Gd2C [R-3m] by PBEsol+U => calculated VBM–CBM gap 0.00 eV
La4PtNi2Pd [Pmm2] by r2SCAN meta-GGA => calculated VBM–CBM gap 0.00 eV
B2 NiTi [Pm-3m] by HSE06 hybrid DFT => calculated VBM–CBM gap 0.00 eV [expt.: band gap = 0 eV (austenite, metallic, no gap)]
MgCdHg2Se4 [R3m], R3m site ordering, fraction of unlike pairs = 10% by DFT (PBEsol) => calculated VBM–CBM gap 0.00 eV
Ca2HfGeO6 [I4/m] by r2SCAN meta-GGA => calculated VBM–CBM gap 4.99 eV
BaGa4O7 [Pmn21], (001) in-plane biaxial strain of -0.5% by r2SCAN meta-GGA => calculated VBM–CBM gap 3.40 eV
Zr2OsCo [R-3m] by HISS (remark: not the ground state) => calculated VBM–CBM gap 0.00 eV
Ir2NbVO8 [Pmmm] by BLYP => calculated VBM–CBM gap 0.00 eV
BaAgNiAl5 [C2] by PBEsol+DMFT => calculated VBM–CBM gap 0.00 eV
BaLaNO [Pca21] by CAM-B3LYP => calculated VBM–CBM gap 4.85 eV
Al2Ga5N4As3 [Imm2] by rev-vdW-DF2 => calculated VBM–CBM gap 0.00 eV
PtAgNi2Al4 [Amm2], on the lattice of PtCoNi2Al4 by r2SCAN meta-GGA => calculated VBM–CBM gap 0.00 eV
In2S3 (indium sulfide) [R-3c] by HSE06 hybrid DFT => calculated VBM–CBM gap 1.48 eV [expt.: In2S3 (β, I41/amd): band gap = 2.0 eV (direct)]
Ru2VO6 [P42/mnm], at the lattice parameters of Ta2VO6 by HISS => calculated VBM–CBM gap 0.00 eV
Cs2BaPb2Te4 [C2/m] by HSEsol => calculated VBM–CBM gap 1.30 eV
WMo2Se4Te2 [P-6m2] by HSE12 => calculated VBM–CBM gap 0.95 eV